Compound  System  Functional  Remark  Result
a-InZnO (In:Zn = 1:3)  Zn atom (bonded to 4 O; 2.34 Å from the defect) at an O vacancy holding two H (charge +2; as one H on metal and a hydroxyl; the missing O was bonded to 1 In and 3 Zn; nearest metals In at 1.9 Å, Zn at 2.2 Å, Zn at 2.2 Å, Zn at 2.3 Å and In at 3.3 Å)  r²SCAN  such values missed their lab check; a learned potential made the glass  ⁶⁷Zn NQCC (C_Q) 28.7 MHz; quadrupolar asymmetry parameter ηQ 0.04
a-InZnO (In:Zn = 5:1)  In atom (bonded to 6 O at 2.09 to 2.34 Å), quenched sample no. 5, free of defects  HSE06 on r2SCAN geometries  such values missed their lab check, which had only other elements; a learned potential made the glass  nuclear quadrupole interaction constant C_Q(¹¹⁵In) -152 MHz